{"formula": "Ge3 Si3 Sn2", "sg": "Cm", "xc": "GW (G0W0 from HSE06)", "calculated VBM–CBM gap [eV]": 0.83}
{"formula": "Fe2 Ga1 Mn1", "sg": "Fm-3m", "case": "with the lattice vectors of MnFe2Si", "xc": "HSE06 hybrid DFT", "calculated VBM–CBM gap [eV]": 0.00}
{"formula": "PdAuNiSn2", "sg": "P3m1", "xc": "MACE-MPA-0 (machine-learned potential)", "lowest zone-center optical phonon frequency (negative if imaginary) [1/cm]": 56.65}
{"formula": "Hg2GeSiBi4", "sg": "I-4", "xc": "MACE-MPA-0 (machine-learned potential)", "remark": "without LO-TO splitting", "ω_max(Γ) [1/cm]": 252}
{"formula": "As4 Ga5 P1", "sg": "I-4m2", "case": "(001)-plane biaxial strain: +1.6%, cell clamped out of plane", "xc": "GGA-PBEsol", "lowest zone-center optical phonon frequency (negative if imaginary) [1/cm]": 60.80}
{"formula": "zincblende BeO", "xc": "HSE06 hybrid DFT", "calculated VBM–CBM gap [eV]": 8.68, "observed": "BeO (P63mc): band gap = 10.6 eV"}
{"formula": "chalcopyrite AgInS2", "case": "uniaxial ε_[100] = +2%, ε_⊥ = 0", "xc": "HISS", "remark": "without LO-TO splitting", "ω_max(Γ) [1/cm]": 342}
{"formula": "ZnCd3O8", "sg": "R-3", "xc": "r2SCAN meta-GGA", "heat of formation [eV/atom]": -0.70}
{"formula": "TaNbTiSnS8", "sg": "P-1", "xc": "r2SCAN+D3(BJ)", "mean atomic volume [A^3/atom]": 20.8}
{"formula": "Na3PSe4", "sg": "Pmn21", "xc": "r2SCAN meta-GGA", "lowest zone-center optical phonon frequency (negative if imaginary) [1/cm]": 18.58}
{"formula": "CaMgH2N2", "sg": "Pnnm", "xc": "HSE06 hybrid DFT", "calculated VBM–CBM gap [eV]": 3.80}
{"formula": "Al5 Ir3", "sg": "P2/m", "case": "with the lattice vectors of Ag3Al5", "xc": "HSE12s+SOC", "average DOS within approximately ±0.2 eV of the Fermi level [states/eV per atom]": 0.441}